Calculated properties

A neutral cesium vacancy in cubic Cs2CuF6 in Fm-3m (supercell size: 36 atoms) was studied in DFT-LDA, where its net spin magnetisation per cell equals 3 μB and its highest spin magnetic moment among all atomic sites equals 0.312 μB.

Within MACE-MPA-0 (machine-learned potential), tetragonal ordered Hf0.5Ti0.5O2 (1 0 0) in P-421m (9.4 Å thick) is found to have a surface energy σ of 0.79 J m⁻².